Relaxed structures from a DFT study of Al substituting for Ir at the coincidence interface of IrAl(110) with O-terminated α-quartz SiO2(0001)

They can include metastable forms and reference structures, such as a clean host or a free molecule. Learned potentials proposed many of the starting structures, and made any amorphous part.

A periodic cell (Al64Ir62O72Si30), relaxed in r2SCAN with the first 38 atoms held:
228
Lattice="0 8.4671 0 -14.9678 0 0 -0.5509 -0.9643 24.3807" pbc="T T T"
Al -13.237 5.798 0.03
Ir -11.654 3.869 0.143
Al -4.306 5.952 0.079
Ir -8.662 8.091 0.149
Ir -5.742 3.913 0.219
Ir -14.893 3.962 0.206
Ir -8.649 4.043 0.19
Ir -2.746 4.045 0.237
Ir -14.695 8.234 0.212
Ir -11.917 8.236 0.198
Ir -2.844 8.154 0.217
Ir -5.69 8.269 0.213
Si -12.215 1.579 21.498
Si -9.733 5.807 21.552
Si -14.733 5.739 21.717
Si -7.29 1.727 21.75
Si -2.18 1.705 21.793
Si -4.706 5.992 21.775
O -13.592 0.952 21.983
O -0.994 4.904 22.312
O -10.976 5.304 22.412
O -5.91 1.82 22.624
O -8.476 5.984 22.592
O -3.346 6.146 22.655
O -8.473 1.477 22.832
O -11.264 1.665 22.831
O -3.3 1.253 22.92
O -0.937 1.65 22.893
O -5.817 5.534 22.92
O -13.713 5.913 22.992
Al -14.182 0.908 23.604
Al -2.096 5.154 23.636
Al -4.886 0.878 23.799
Al -7.585 5.045 23.811
Al -10.874 5.057 24.145
Al -10.785 0.637 24.218
Al -1.925 0.715 24.338
Al -7.863 0.76 24.372
Ir -8.779 1.674 2.146
Al -13.241 3.772 2.092
Al -10.242 3.802 2.137
Al -10.267 8.022 2.069
Al -1.274 8.024 2.144
Ir -14.772 1.718 2.198
Ir -11.748 1.679 2.177
Ir -5.777 1.696 2.21
Ir -2.784 1.685 2.187
Al -7.265 3.811 2.174
Al -4.268 3.788 2.195
Al -1.298 3.822 2.229
Ir -14.747 5.911 2.192
Ir -11.766 5.907 2.155
Ir -8.785 5.924 2.183
Ir -5.783 5.921 2.195
Ir -2.766 5.942 2.242
Al -13.282 8.047 2.209
Al -7.26 8.016 2.163
Al -4.274 8.047 2.221
Al -13.26 1.708 4.242
Al -10.287 1.7 4.224
Al -7.275 1.697 4.24
Al -10.27 5.928 4.249
Al -4.269 1.696 4.268
Al -1.293 1.702 4.256
Ir -14.749 3.804 4.312
Ir -11.772 3.821 4.274
Ir -8.778 3.795 4.281
Ir -5.781 3.811 4.301
Ir -2.785 3.812 4.313
Al -13.274 5.925 4.252
Al -7.297 5.931 4.251
Al -4.279 5.933 4.264
Al -1.263 5.934 4.299
Ir -11.769 8.025 4.261
Ir -5.777 8.038 4.293
Ir -2.767 8.044 4.322
Ir -14.771 8.056 4.301
Ir -8.785 8.055 4.263
Ir -11.775 1.7 6.332
Al -10.283 8.047 6.348
Ir -14.763 1.704 6.397
Ir -8.783 1.705 6.352
Ir -5.77 1.683 6.357
Ir -2.773 1.695 6.383
Al -13.269 3.834 6.439
Al -10.298 3.837 6.409
Al -7.268 3.823 6.406
Al -4.29 3.813 6.415
Al -1.271 3.82 6.435
Ir -14.749 5.928 6.412
Ir -11.785 5.938 6.374
Ir -8.778 5.932 6.355
Ir -5.785 5.931 6.365
Ir -2.78 5.923 6.379
Al -13.307 8.041 6.383
Al -7.264 8.044 6.367
Al -4.26 8.043 6.428
Al -1.284 8.046 6.481
Al -7.265 1.735 8.43
Ir -2.79 3.843 8.443
Ir -8.789 3.876 8.45
Ir -8.78 8.047 8.384
Ir -11.812 8.107 8.374
Al -4.258 1.697 8.513
Al -13.278 1.762 8.505
Al -10.304 1.782 8.468
Ir -5.76 3.819 8.459
Ir -14.771 3.888 8.534
Ir -11.794 3.912 8.505
Al -7.288 5.923 8.547
Al -10.338 5.967 8.547
Al -4.299 5.951 8.493
Ir -14.713 8.038 8.519
Ir -5.814 8.036 8.453
Ir -2.802 8.046 8.492
Al -1.287 1.703 8.572
Al -1.292 5.982 8.57
Al -13.218 5.974 8.874
Al -10.296 -0.233 10.326
Ir -14.72 1.592 10.532
Ir -5.774 1.628 10.471
Ir -11.764 1.827 10.543
Ir -8.731 1.76 10.453
Al -7.32 -0.38 10.613
Ir -2.862 1.438 10.631
Al -10.217 3.865 10.604
Ir -5.81 5.863 10.559
Ir -8.905 6.039 10.647
Ir -2.864 6.039 10.572
Ir -14.927 5.957 10.775
Ir -1.46 3.694 10.871
Ir -4.15 3.764 10.901
Ir -12.829 7.707 10.867
Al -13.507 3.714 11.045
Al -7.124 3.631 11.21
Al -4.51 7.879 11.327
Al -1.176 -0.375 11.377
Al -10.76 6.739 12.197
Al -9.941 1.516 12.537
Al -4.545 1.781 12.591
Al -7.301 5.9 12.558
Al -13.332 6.037 12.7
Al -1.933 5.23 12.775
Al -1.024 2.239 12.863
O -13.006 4.221 12.85
O -7.5 4.148 13.035
O -4.836 -0.015 13.102
O -1.094 0.339 13.148
O -10.265 -0.135 13.25
O -2.147 3.73 13.81
O -11.858 6.543 13.782
O -9.494 2.535 13.862
O -6.859 6.855 13.896
O -14.699 2.511 14.01
O -1.983 6.5 13.988
O -4.416 2.446 14.159
Si -13.611 3.617 14.292
Si -8.442 3.652 14.309
Si -5.806 -0.509 14.359
Si -1.33 7.866 14.497
Si -11.127 7.83 14.553
Si -3.425 3.499 14.819
O -14.248 5.042 14.84
O -6.635 0.765 14.901
O -9.214 4.979 14.866
O -12.088 0.504 15.112
O -4.223 4.862 15.148
O -12.498 3.087 15.346
O -2.205 0.385 15.43
O -14.957 7.451 15.369
O -7.44 3.178 15.487
O -4.877 7.391 15.553
O -10.082 7.333 15.654
Si -6.904 1.789 16.114
Si -14.476 6.074 16.099
Si -12.072 1.749 16.172
O -2.761 2.914 16.171
Si -9.451 5.928 16.16
Si -4.44 6.014 16.259
Si -2.203 1.471 16.623
O -10.593 1.921 16.787
O -13.029 6.269 16.792
O -8.069 6.223 16.919
O -5.553 2.038 16.963
O -3.055 6.269 17.03
O -8.052 1.203 17.09
O -0.716 1.69 17.168
O -10.556 5.303 17.159
O -0.57 5.522 17.197
O -5.551 5.568 17.346
O -13.099 1.386 17.356
O -3.209 0.956 17.768
Si -9.46 1.42 17.84
Si -11.956 5.69 17.877
Si -7.005 5.708 18.02
Si -1.935 5.771 18.062
Si -14.471 1.486 18.196
Si -4.657 1.523 18.202
O -9.859 0.003 18.492
O -12.482 4.313 18.519
O -7.459 4.267 18.576
O -5.392 0.286 18.897
O -2.434 4.451 18.862
O -9.324 2.51 19.025
O -11.782 6.813 19.016
O -14.727 0.145 19.053
O -14.419 2.73 19.217
O -4.45 2.747 19.231
O -1.738 6.931 19.155
O -6.983 6.73 19.276
Si -10.805 -0.549 19.682
Si -8.437 3.663 19.712
Si -13.322 3.772 19.788
Si -3.467 3.808 19.93
Si -6.217 -0.522 20
Si -0.881 -0.491 20.026
O -11.617 0.686 20.294
O -9.391 4.789 20.332
O -14.086 5.022 20.438
O -1.894 0.621 20.642
O -4.437 4.908 20.616
O -7.247 0.467 20.733
O -12.378 3.068 20.876
O -7.509 3.077 20.904
O -9.952 7.252 20.863
O -2.61 3.069 21.092
O -5.172 7.376 21.108
O -15.167 7.218 21.257

A periodic cell (Al63Ir63O72Si30), relaxed in r2SCAN with the first 38 atoms held:
228
Lattice="0 8.4671 0 -14.9678 0 0 -0.5509 -0.9643 24.3807" pbc="T T T"
Al -13.237 5.798 0.03
Ir -11.654 3.869 0.143
Al -4.306 5.952 0.079
Ir -8.662 8.091 0.149
Ir -5.742 3.913 0.219
Ir -14.893 3.962 0.206
Ir -8.649 4.043 0.19
Ir -2.746 4.045 0.237
Ir -14.695 8.234 0.212
Ir -11.917 8.236 0.198
Ir -2.844 8.154 0.217
Ir -5.69 8.269 0.213
Si -12.215 1.579 21.498
Si -9.733 5.807 21.552
Si -14.733 5.739 21.717
Si -7.29 1.727 21.75
Si -2.18 1.705 21.793
Si -4.706 5.992 21.775
O -13.592 0.952 21.983
O -0.994 4.904 22.312
O -10.976 5.304 22.412
O -5.91 1.82 22.624
O -8.476 5.984 22.592
O -3.346 6.146 22.655
O -8.473 1.477 22.832
O -11.264 1.665 22.831
O -3.3 1.253 22.92
O -0.937 1.65 22.893
O -5.817 5.534 22.92
O -13.713 5.913 22.992
Al -14.182 0.908 23.604
Al -2.096 5.154 23.636
Al -4.886 0.878 23.799
Al -7.585 5.045 23.811
Al -10.874 5.057 24.145
Al -10.785 0.637 24.218
Al -1.925 0.715 24.338
Al -7.863 0.76 24.372
Al -13.238 3.765 2.09
Al -10.239 3.792 2.136
Al -10.267 8.016 2.075
Al -1.268 8.021 2.146
Ir -14.768 1.714 2.2
Ir -11.744 1.672 2.182
Ir -8.777 1.664 2.152
Ir -5.779 1.689 2.213
Ir -2.783 1.679 2.189
Al -7.263 3.803 2.173
Al -4.268 3.781 2.194
Al -1.298 3.815 2.226
Ir -14.744 5.907 2.187
Ir -11.762 5.902 2.156
Ir -8.78 5.917 2.182
Ir -5.782 5.914 2.196
Ir -2.768 5.938 2.236
Al -13.277 8.042 2.213
Al -7.26 8.01 2.168
Al -4.277 8.043 2.223
Al -13.254 1.691 4.249
Al -10.283 1.681 4.233
Al -13.269 5.918 4.239
Al -10.259 5.918 4.236
Al -7.287 5.922 4.249
Al -7.274 1.68 4.25
Al -4.274 1.686 4.27
Al -1.287 1.69 4.254
Ir -14.747 3.797 4.307
Ir -11.766 3.805 4.274
Ir -8.77 3.781 4.278
Ir -5.779 3.801 4.302
Ir -2.785 3.805 4.309
Al -4.279 5.926 4.263
Al -1.269 5.93 4.277
Ir -14.761 8.045 4.305
Ir -11.762 8.017 4.278
Ir -8.781 8.039 4.276
Ir -5.78 8.028 4.303
Ir -2.77 8.036 4.318
Ir -8.766 5.906 6.349
Ir -14.759 1.677 6.39
Ir -11.766 1.677 6.357
Ir -8.781 1.683 6.356
Ir -5.772 1.668 6.368
Ir -2.777 1.687 6.372
Al -13.274 3.802 6.423
Al -10.272 3.796 6.398
Al -7.254 3.798 6.413
Al -4.294 3.801 6.414
Al -1.268 3.802 6.425
Ir -14.757 5.928 6.384
Ir -11.77 5.915 6.357
Ir -5.78 5.921 6.371
Ir -2.777 5.913 6.374
Al -13.264 8.035 6.437
Al -10.283 8.033 6.392
Al -7.281 8.031 6.411
Al -4.26 8.034 6.431
Al -1.292 8.041 6.463
Ir -11.75 3.802 8.44
Ir -8.762 3.806 8.443
Ir -2.797 3.822 8.433
Al -10.248 5.927 8.441
Ir -8.787 8.042 8.431
Al -13.25 1.718 8.502
Al -10.3 1.682 8.517
Al -7.271 1.701 8.464
Al -4.252 1.681 8.523
Al -1.302 1.692 8.546
Ir -14.785 3.826 8.496
Ir -5.746 3.803 8.473
Al -13.298 5.905 8.527
Al -7.264 5.903 8.532
Al -4.275 5.939 8.505
Al -1.295 5.947 8.55
Ir -14.733 8.042 8.525
Ir -11.769 8.037 8.49
Ir -5.796 8.028 8.469
Ir -2.791 8.048 8.492
Ir -11.734 5.834 10.445
Ir -14.736 1.725 10.511
Ir -8.794 1.682 10.494
Ir -5.768 1.655 10.483
Ir -8.779 5.955 10.529
Al -7.32 -0.393 10.614
Ir -2.833 1.474 10.643
Ir -11.759 1.743 10.582
Al -10.231 3.833 10.638
Ir -14.787 5.885 10.598
Ir -5.772 5.868 10.555
Ir -2.81 6.117 10.584
Ir -13.253 -0.417 10.858
Ir -4.1 3.807 10.908
Ir -1.444 3.774 10.885
Al -7.228 3.63 11.146
Al -10.429 7.906 11.149
Al -13.292 3.75 11.18
Al -4.504 7.912 11.327
Al -1.022 -0.379 11.36
Al -7.263 5.892 12.533
Al -10.008 1.669 12.588
Al -4.57 1.806 12.606
Al -12.885 6.078 12.578
Al -2.102 5.185 12.819
Al -1.063 2.236 12.881
O -10.373 -0.045 13.012
O -7.521 4.161 13.004
O -13.134 4.291 12.998
O -4.841 0.007 13.102
O -1.084 0.309 13.125
O -2.227 3.68 13.829
O -9.487 2.584 13.932
O -6.858 6.869 13.86
O -14.74 2.48 14.016
O -2.031 6.5 13.961
O -12.17 6.72 14.002
O -4.51 2.467 14.18
Si -8.415 3.7 14.332
Si -5.821 -0.492 14.355
Si -13.743 3.649 14.412
Si -11.151 7.884 14.383
Si -1.362 7.858 14.487
O -6.665 0.764 14.907
Si -3.494 3.481 14.861
O -9.17 5.022 14.869
O -11.92 0.689 14.995
O -14.51 4.905 15.08
O -4.244 4.876 15.169
O -2.248 0.423 15.374
O -12.582 3.151 15.433
O -15.054 7.437 15.422
O -10.005 7.422 15.428
O -7.381 3.211 15.473
O -4.897 7.401 15.546
Si -6.913 1.804 16.115
Si -9.474 6.046 16.086
Si -12.065 1.794 16.162
O -2.823 2.903 16.205
Si -14.568 6.079 16.184
Si -4.483 6.03 16.277
Si -2.222 1.462 16.613
O -10.631 2.022 16.869
O -13.122 6.308 16.855
O -8.121 6.307 16.927
O -5.559 2.018 16.973
O -8.085 1.255 17.079
O -0.731 1.695 17.14
O -10.613 5.459 17.07
O -3.117 6.295 17.074
O -13.114 1.283 17.289
O -5.617 5.586 17.336
O -0.626 5.607 17.353
O -3.212 0.927 17.767
Si -9.486 1.445 17.855
Si -11.994 5.736 17.865
Si -7.072 5.733 18.009
Si -14.469 1.445 18.147
Si -2.021 5.796 18.136
Si -4.664 1.484 18.205
O -9.884 0.004 18.465
O -12.445 4.333 18.524
O -7.52 4.279 18.547
O -5.408 0.234 18.87
O -2.514 4.438 18.871
O -14.794 0.109 19.002
O -11.803 6.82 19.044
O -9.312 2.471 19.091
O -14.361 2.69 19.17
O -4.474 2.683 19.272
O -7.021 6.713 19.303
O -1.875 6.924 19.272
Si -10.806 -0.549 19.676
Si -8.438 3.658 19.723
Si -13.306 3.765 19.767
Si -6.232 -0.54 19.998
Si -0.911 -0.503 20.028
Si -3.513 3.778 19.951
O -11.606 0.687 20.304
O -9.394 4.777 20.349
O -14.104 4.987 20.444
O -1.889 0.635 20.647
O -4.481 4.879 20.638
O -7.241 0.47 20.733
O -12.376 3.067 20.877
O -7.488 3.088 20.911
O -9.941 7.251 20.854
O -2.626 3.074 21.113
O -5.175 7.372 21.106
O -15.151 7.22 21.245

A slab (Al64Ir62O72Si30), relaxed in r2SCAN with the first 38 atoms held:
228
Lattice="0 8.4671 0 -14.9678 0 0 0 0 37.18" pbc="T T F"
Si -12.215 1.579 15.008
Si -9.733 5.807 15.061
Si -14.733 5.739 15.227
Si -7.29 1.727 15.259
Si -2.18 1.705 15.303
Si -4.706 5.992 15.285
O -13.592 0.952 15.493
O -0.994 4.904 15.822
O -10.976 5.304 15.922
O -5.91 1.82 16.134
O -8.476 5.984 16.102
O -3.346 6.146 16.165
O -8.473 1.477 16.342
O -11.264 1.665 16.34
O -3.3 1.253 16.43
O -0.937 1.65 16.403
O -5.817 5.534 16.43
O -13.713 5.913 16.502
Al -14.182 0.908 17.114
Al -2.096 5.154 17.146
Al -4.886 0.878 17.309
Al -7.585 5.045 17.321
Al -10.785 0.637 17.728
Al -10.874 5.057 17.655
Al -1.925 0.715 17.847
Al -7.863 0.76 17.882
Al -13.788 4.834 17.921
Ir -12.205 2.905 18.034
Al -4.857 4.988 17.969
Ir -9.213 7.127 18.039
Ir -6.293 2.949 18.109
Ir -0.476 2.998 18.096
Ir -9.199 3.079 18.081
Ir -3.297 3.081 18.127
Ir -3.395 7.19 18.108
Ir -12.468 7.272 18.088
Ir -6.241 7.305 18.103
Ir -0.278 7.27 18.103
O -8.781 2.974 6.513
O -11.352 7.25 6.542
O -6.068 7.252 6.509
O -13.94 2.916 6.646
O -3.559 3.075 6.629
O -1.342 7.324 6.621
O -4.602 2.251 7.548
O -7.073 6.505 7.529
O -12.173 6.41 7.65
O -2.258 6.453 7.624
O -9.658 2.24 7.653
O -14.81 2.133 7.756
Si -8.686 3.486 8.044
Si -11.265 7.683 8.098
Si -6.127 7.719 8.055
Si -13.86 3.382 8.193
Si -3.712 3.449 8.194
Si -1.346 7.671 8.2
O -6.766 0.638 8.504
O -9.305 4.872 8.517
O -11.973 0.529 8.654
O -14.52 4.741 8.699
O -4.416 4.791 8.688
O -2.05 0.508 8.785
O -7.415 3.152 8.982
O -9.954 7.381 8.993
O -12.583 3.054 9.12
O -4.961 7.348 9.108
O -0.109 7.289 9.16
O -2.581 3.052 9.276
Si -6.921 1.761 9.644
Si -9.426 6.001 9.658
Si -12.031 1.68 9.778
Si -14.523 5.913 9.805
Si -4.468 5.965 9.785
Si -2.072 1.653 9.914
O -10.563 1.951 10.394
O -5.515 2.028 10.407
O -13.037 6.185 10.37
O -3.012 6.207 10.444
O -7.994 6.261 10.37
O -0.61 1.883 10.552
O -8.012 1.249 10.716
O -10.498 5.494 10.757
O -13.053 1.204 10.946
O -0.546 5.468 11.017
O -5.508 5.553 10.956
O -3.105 1.202 11.085
Si -9.444 1.413 11.432
Si -11.936 5.698 11.455
Si -7.003 5.727 11.535
Si -4.59 1.52 11.635
Si -2.014 5.739 11.631
Si -14.475 1.466 11.663
O -9.861 8.438 12.018
O -12.392 4.292 12.091
O -7.499 4.296 12.092
O -5.233 0.205 12.311
O -2.58 4.403 12.344
O -14.943 0.129 12.437
O -9.312 2.476 12.64
O -11.837 6.822 12.608
O -14.356 2.673 12.729
O -1.958 6.904 12.745
O -4.506 2.664 12.775
O -6.984 6.781 12.767
Si -10.816 7.914 13.217
Si -8.435 3.672 13.255
Si -13.299 3.752 13.313
Si -6.14 7.971 13.447
Si -3.546 3.759 13.46
Si -0.987 7.942 13.508
O -11.605 0.706 13.804
O -9.402 4.804 13.839
O -14.095 4.983 13.963
O -7.147 0.54 14.161
O -1.944 0.604 14.17
O -4.499 4.86 14.161
O -12.371 3.078 14.432
O -9.95 7.267 14.401
O -7.51 3.117 14.465
O -2.625 3.065 14.603
O -5.147 7.373 14.592
O -0.203 7.2 14.695
Ir -9.328 0.696 20.048
Al -13.787 2.795 19.977
Al -10.788 2.823 20.024
Al -10.816 7.045 19.96
Al -1.823 7.047 20.029
Ir -12.29 0.703 20.078
Ir -6.335 0.719 20.109
Ir -3.339 0.71 20.079
Ir -0.349 0.744 20.09
Al -7.814 2.834 20.064
Al -4.823 2.81 20.081
Al -1.85 2.844 20.113
Ir -12.311 4.932 20.054
Ir -9.33 4.948 20.083
Ir -6.336 4.946 20.095
Ir -0.326 4.937 20.079
Ir -3.323 4.966 20.133
Al -7.813 7.039 20.056
Al -13.822 7.071 20.099
Al -4.831 7.071 20.109
Al -13.791 0.72 22.13
Al -10.829 0.708 22.13
Al -7.833 0.708 22.139
Al -1.841 0.714 22.129
Al -13.817 4.939 22.131
Al -10.806 4.943 22.134
Al -4.83 0.711 22.155
Ir -12.31 2.832 22.175
Ir -9.321 2.809 22.185
Ir -6.333 2.826 22.208
Ir -3.339 2.829 22.203
Ir -0.328 2.821 22.199
Al -7.838 4.947 22.153
Al -4.836 4.947 22.156
Al -1.819 4.949 22.166
Ir -12.305 7.041 22.178
Ir -9.332 7.065 22.181
Ir -6.335 7.052 22.203
Ir -3.326 7.056 22.207
Ir -0.341 7.069 22.188
Ir -12.308 0.702 24.276
Ir -9.328 0.704 24.284
Ir -6.339 0.694 24.27
Ir -3.331 0.69 24.255
Ir -0.326 0.696 24.263
Al -13.81 2.83 24.294
Al -10.821 2.823 24.283
Al -7.82 2.827 24.305
Al -4.826 2.822 24.301
Al -1.835 2.821 24.29
Ir -12.314 4.938 24.278
Ir -9.32 4.934 24.281
Ir -6.327 4.943 24.297
Ir -3.331 4.93 24.288
Ir -0.336 4.948 24.289
Al -4.823 7.047 24.303
Al -13.803 7.054 24.281
Al -10.816 7.058 24.286
Al -7.835 7.053 24.29
Al -1.839 7.051 24.306
Al -13.817 0.713 26.399
Al -10.816 0.71 26.441
Al -7.819 0.711 26.406
Al -4.866 0.69 26.362
Al -1.796 0.691 26.359
Ir -3.329 2.747 26.359
Ir -12.308 2.823 26.38
Ir -9.326 2.824 26.384
Ir -6.328 2.823 26.369
Ir -0.335 2.827 26.361
Al -13.809 4.938 26.439
Al -10.819 4.944 26.394
Al -7.82 4.937 26.443
Al -4.785 4.92 26.441
Al -1.877 4.921 26.438
Ir -6.344 7.048 26.383
Ir -0.319 7.047 26.38
Ir -12.309 7.065 26.377
Ir -9.325 7.061 26.38
Ir -3.332 7.063 26.37
Ir -3.332 0.651 28.36
Ir -12.318 0.729 28.5
Ir -9.321 0.727 28.505
Ir -6.266 0.731 28.464
Ir -0.398 0.731 28.459
Al -13.869 2.784 28.549
Ir -12.318 4.957 28.497
Ir -9.315 4.957 28.498
Ir -6.319 4.983 28.502
Ir -0.345 4.983 28.5
Ir -3.33 5.176 28.536
Al -7.767 2.782 28.553
Al -10.816 2.902 28.567
Al -10.819 7.014 28.563
Al -4.898 7.098 28.632
Al -1.765 7.099 28.629
Al -13.827 7.155 28.572
Al -7.805 7.155 28.574
Ir -4.676 2.93 28.78
Ir -1.984 2.929 28.777
Al -10.822 0.712 30.369
Al -4.755 1.142 30.427
Al -1.907 1.143 30.427
Al -13.798 4.982 30.386
Al -7.835 4.979 30.385
Al -3.326 3.595 30.688

A slab (Al64Ir62O72Si30), relaxed in r2SCAN with the first 38 atoms held:
228
Lattice="0 8.4671 0 -14.9678 0 0 0 0 37.18" pbc="T T F"
Si -12.215 1.579 15.008
Si -9.733 5.807 15.061
Si -14.733 5.739 15.227
Si -7.29 1.727 15.259
Si -2.18 1.705 15.303
Si -4.706 5.992 15.285
O -13.592 0.952 15.493
O -0.994 4.904 15.822
O -10.976 5.304 15.922
O -5.91 1.82 16.134
O -8.476 5.984 16.102
O -3.346 6.146 16.165
O -8.473 1.477 16.342
O -11.264 1.665 16.34
O -3.3 1.253 16.43
O -0.937 1.65 16.403
O -5.817 5.534 16.43
O -13.713 5.913 16.502
Al -14.182 0.908 17.114
Al -2.096 5.154 17.146
Al -4.886 0.878 17.309
Al -7.585 5.045 17.321
Al -10.785 0.637 17.728
Al -10.874 5.057 17.655
Al -1.925 0.715 17.847
Al -7.863 0.76 17.882
Al -13.788 4.834 17.921
Ir -12.205 2.905 18.034
Al -4.857 4.988 17.969
Ir -9.213 7.127 18.039
Ir -6.293 2.949 18.109
Ir -0.476 2.998 18.096
Ir -9.199 3.079 18.081
Ir -3.297 3.081 18.127
Ir -3.395 7.19 18.108
Ir -12.468 7.272 18.088
Ir -6.241 7.305 18.103
Ir -0.278 7.27 18.103
O -8.784 2.973 6.513
O -11.351 7.252 6.54
O -6.068 7.252 6.508
O -13.939 2.916 6.644
O -3.563 3.073 6.629
O -1.345 7.323 6.62
O -7.074 6.504 7.528
O -4.604 2.25 7.551
O -12.173 6.412 7.647
O -2.259 6.452 7.625
O -9.661 2.238 7.654
O -14.81 2.133 7.755
Si -8.689 3.485 8.044
Si -11.264 7.684 8.096
Si -6.128 7.718 8.054
Si -13.861 3.382 8.192
Si -3.713 3.448 8.194
Si -1.347 7.671 8.2
O -6.767 0.637 8.503
O -9.307 4.871 8.517
O -11.972 0.529 8.652
O -14.521 4.741 8.697
O -4.416 4.79 8.688
O -2.05 0.508 8.785
O -7.416 3.151 8.98
O -9.954 7.381 8.992
O -12.585 3.053 9.12
O -4.961 7.348 9.107
O -0.109 7.289 9.159
O -2.58 3.052 9.274
Si -6.922 1.76 9.643
Si -9.427 6.001 9.657
Si -12.032 1.679 9.778
Si -14.523 5.913 9.803
Si -4.469 5.965 9.784
Si -2.072 1.653 9.913
O -10.564 1.952 10.394
O -5.517 2.028 10.406
O -13.038 6.184 10.37
O -3.013 6.208 10.445
O -7.995 6.26 10.369
O -0.61 1.884 10.552
O -8.014 1.249 10.715
O -10.498 5.495 10.756
O -13.054 1.202 10.944
O -0.547 5.468 11.015
O -5.509 5.553 10.955
O -3.107 1.203 11.083
Si -9.445 1.413 11.432
Si -11.937 5.699 11.454
Si -7.003 5.727 11.534
Si -4.591 1.52 11.634
Si -2.015 5.739 11.63
Si -14.476 1.466 11.662
O -9.862 8.438 12.018
O -12.392 4.292 12.091
O -7.499 4.296 12.092
O -5.233 0.206 12.311
O -2.58 4.403 12.343
O -14.944 0.129 12.436
O -9.312 2.476 12.64
O -11.838 6.822 12.607
O -14.355 2.672 12.728
O -1.958 6.903 12.745
O -4.507 2.665 12.774
O -6.985 6.782 12.765
Si -10.817 7.913 13.217
Si -8.435 3.672 13.255
Si -13.299 3.752 13.312
Si -6.14 7.971 13.447
Si -3.546 3.759 13.459
Si -0.987 7.942 13.508
O -11.605 0.705 13.804
O -9.402 4.803 13.839
O -14.096 4.982 13.963
O -7.147 0.54 14.161
O -1.944 0.604 14.171
O -4.498 4.86 14.161
O -12.371 3.078 14.431
O -9.95 7.266 14.4
O -7.51 3.117 14.465
O -2.626 3.065 14.602
O -5.148 7.372 14.591
O -0.202 7.2 14.695
Ir -9.324 0.695 20.05
Al -13.79 2.794 19.975
Al -10.785 2.821 20.02
Ir -12.31 4.933 20.048
Al -10.815 7.046 19.96
Al -1.824 7.049 20.031
Ir -12.289 0.703 20.074
Ir -6.331 0.718 20.111
Ir -3.337 0.71 20.087
Ir -0.352 0.744 20.089
Al -7.811 2.834 20.063
Al -4.822 2.809 20.084
Al -1.85 2.843 20.113
Ir -9.327 4.949 20.08
Ir -6.333 4.946 20.095
Ir -0.33 4.939 20.076
Ir -3.324 4.965 20.138
Al -7.81 7.04 20.058
Al -13.824 7.072 20.099
Al -4.829 7.073 20.113
Al -13.796 0.719 22.128
Al -10.828 0.708 22.127
Al -7.825 0.706 22.145
Al -1.84 0.715 22.139
Al -13.818 4.94 22.118
Al -10.801 4.946 22.124
Al -4.827 0.711 22.166
Ir -12.307 2.831 22.16
Ir -9.317 2.808 22.181
Ir -6.331 2.827 22.206
Ir -3.337 2.828 22.214
Ir -0.332 2.821 22.193
Al -7.835 4.95 22.152
Al -4.836 4.949 22.161
Al -1.821 4.95 22.167
Ir -12.303 7.044 22.17
Ir -9.33 7.065 22.183
Ir -6.33 7.052 22.206
Ir -3.323 7.058 22.222
Ir -0.345 7.07 22.186
Ir -12.309 4.935 24.25
Ir -12.306 0.705 24.261
Ir -9.328 0.704 24.281
Ir -6.327 0.69 24.278
Ir -3.327 0.7 24.293
Ir -0.333 0.709 24.263
Al -13.794 2.821 24.27
Al -10.818 2.821 24.279
Al -7.818 2.822 24.297
Al -4.835 2.822 24.299
Al -1.846 2.819 24.315
Ir -9.319 4.936 24.277
Ir -6.328 4.943 24.295
Ir -3.331 4.932 24.303
Ir -0.334 4.933 24.269
Al -13.808 7.059 24.266
Al -10.829 7.06 24.295
Al -7.832 7.056 24.296
Al -4.822 7.05 24.319
Al -1.818 7.057 24.322
Ir -0.326 2.823 26.344
Al -13.813 0.718 26.4
Al -10.824 0.71 26.439
Al -7.823 0.707 26.394
Al -4.847 0.692 26.405
Al -1.783 0.697 26.416
Ir -12.297 2.812 26.357
Ir -9.314 2.826 26.378
Ir -6.328 2.825 26.361
Ir -3.38 2.79 26.419
Al -13.789 4.941 26.367
Al -10.825 4.949 26.373
Al -7.825 4.941 26.437
Al -1.851 4.953 26.417
Ir -6.341 7.045 26.385
Ir -12.341 7.078 26.367
Ir -9.335 7.062 26.382
Ir -3.311 7.064 26.4
Ir -0.296 7.072 26.374
Al -4.806 4.936 26.451
Ir -6.293 0.642 28.443
Al -1.797 2.931 28.425
Ir -12.324 4.892 28.399
Ir -0.268 4.918 28.38
Ir -9.323 0.728 28.497
Ir -3.296 0.682 28.456
Ir -12.324 0.81 28.5
Ir -0.333 0.804 28.526
Ir -9.334 4.966 28.483
Ir -6.35 5.046 28.5
Ir -3.301 5.024 28.523
Al -13.81 2.835 28.637
Al -7.733 2.772 28.556
Al -10.802 2.902 28.564
Al -10.941 7.016 28.558
Al -1.676 7.05 28.634
Al -7.855 7.141 28.571
Al -4.804 7.052 28.611
Ir -4.959 2.907 28.858
Ir -13.788 7.131 28.871
Al -10.821 0.731 30.373
Al -4.825 1.087 30.398
Al -1.812 1.207 30.437
Al -7.875 4.98 30.377
Al -13.788 5.314 30.367
Al -3.361 3.462 30.579
